Simulation summary

## zinc tellurite (ZnTeO3) in P2_1/c
DFT (r2SCAN) results
calculated electronic band gap: 3.92 eV

## BaSnP in P4/nmm
DFT (r2SCAN) results
E_f: -0.86 eV/atom

## PbSn2GeS4 in Pmc2_1
hybrid DFT (HSE06) results
calculated minimum direct band gap: 1.90 eV

## Fe3RuN in Pm-3m
DFT (r2SCAN) results
ρ: 8.20 g/cm³
decomposition energy (negative if stable): 115 meV/atom
atomization energy per atom: 4.97 eV/atom
Fermi-level density of states: 0.69 per eV per atom

## Zr3Te2 in I4/mmm
r2SCAN+rVV10 results
ρ: 6.86 g/cm³
decomposition energy (negative if stable): 43 meV/atom
atomization energy per atom: 5.44 eV/atom
Fermi-level density of states: 0.37 per eV per atom

## Lu3ThSn2C2 in P3m1
DFT-PBEsol results
ρ: 10.12 g/cm³
Fermi-level density of states: 0.39 per eV per atom

## TeBr2Cl2 in I-42m
r2SCAN+rVV10 results
V/N: 32.8 Å3/atom

## MgCd in Pm-3m
DFT (r2SCAN) results
E_f: -0.09 eV/atom
experimental value: MgCd (Pmma): formation enthalpy -16.7 kJ/mol (298 K)

## CaCuSi in P6_3/mmc
DFT (LDA) results
net magnetization: 0.00 μB per atom

## Na2CuSbBr6 in R3
r2SCAN+rVV10 results
ρ: 4.06 g/cm³
decomposition energy (negative if stable): 31 meV/atom
atomization energy per atom: 2.83 eV/atom

## Zr2Nb3Se in P4/nmm
DFT (r2SCAN) results
ρ: 7.35 g/cm³
decomposition energy (negative if stable): 96 meV/atom
atomization energy per atom: 5.97 eV/atom
Fermi-level density of states: 1.06 per eV per atom

## K2OsO2Cl4 in I4/mmm, element: O, hole: whole
DFT (r2SCAN) results
energy of the first peak relative to the first inflection point: 0.3 eV